DFT results

Ga2GeO5 (Pnnm)
functional: r²SCAN
formation energy: -1.90 eV/atom

palladium telluride PdTe (P42/mmc, tetragonal)
functional: r²SCAN
formation energy: -0.29 eV/atom
experiment: PdTe (P63/mmc): formation enthalpy -9 kcal/mol, or -0.195 eV/atom (298 K)

Ga2AlAs3 (Imm2)
functional: r²SCAN
formation energy: -0.51 eV/atom

chromium aluminum silicide Cr5Al2Si (I4/mcm, tetragonal)
functional: r²SCAN
formation energy: -0.07 eV/atom

Ga2TeF4 (P21/m)
functional: r2SCAN+rVV10
formation energy: -2.25 eV/atom

copper molybdenum sulfide Cu2Mo2S5 (P-1, triclinic)
functional: r2SCAN+rVV10
formation energy: -0.71 eV/atom

InSi (Cmc21)
functional: r²SCAN
formation energy: 0.02 eV/atom

bismuth platinum oxide Bi2PtO6 (Pna21, orthorhombic)
functional: r2SCAN+rVV10
formation energy: -1.00 eV/atom

vanadium molybdenum sulfide V2MoS6 (P63/mmc, hexagonal), no spin
functional: r2SCAN+rVV10
formation energy: -1.00 eV/atom

niobium chromium carbide NbCrC (P4/nmm, tetragonal)
functional: r²SCAN
formation energy: -0.39 eV/atom

yttrium chromium arsenide YCr2As3 (P63/mcm, hexagonal)
functional: r2SCAN+rVV10
formation energy: -0.71 eV/atom

iron indium aluminum oxide FeIn2AlO6 (Pmmn, orthorhombic)
functional: r2SCAN+U
formation energy: -2.22 eV/atom